Computed values

1. GeSi [P3112]: r²SCAN+rVV10 bulk modulus B_0 78 GPa
2. SSc2Si [Cmcm, orthorhombic]: DFT (r2SCAN) bulk modulus B_0 104 GPa
3. Dy6O12W [R-3, rhombohedral]: DFT (r2SCAN) bulk modulus B_0 161 GPa
4. B2O6UV [R-3, rhombohedral]: r²SCAN+U bulk modulus B_0 148 GPa
5. AsCsFe2Ge [I4mm, tetragonal]: DFT (r2SCAN) bulk modulus B_0 33 GPa
6. AgAuGa2Te4 [I-4, tetragonal]: r²SCAN+rVV10 bulk modulus B_0 53 GPa
7. N9Si4TaW2 [P3m1, trigonal]: DFT (r2SCAN) bulk modulus B_0 123 GPa
8. NaCu2Ga8 [I4/mmm]: DFT (r2SCAN) bulk modulus B_0 70 GPa
9. Pt5SiSb [P4/mmm]: DFT (r2SCAN) bulk modulus B_0 211 GPa
10. Ge5Li13Mg3Pd5Te3 [R3m, rhombohedral]: r²SCAN+rVV10 bulk modulus B_0 55 GPa
11. F6Rb4Ru [R-3c, rhombohedral]: DFT (r2SCAN) bulk modulus B_0 33 GPa
12. Ba2C3FLi [P4/mbm, tetragonal]: DFT (r2SCAN) bulk modulus B_0 64 GPa
13. K2BaBeI4Br2 [Cmc21]: DFT (r2SCAN) bulk modulus B_0 13 GPa
14. Ru2ThZr [Fm-3m, cubic]: DFT (PBEsol) bulk modulus B_0 159 GPa
15. MgRu2Ir3 [P4/mmm]: DFT (r2SCAN) bulk modulus B_0 258 GPa
16. CaCu2H2NiO10V2 [P21, monoclinic]: DFT (r2SCAN) bulk modulus B_0 85 GPa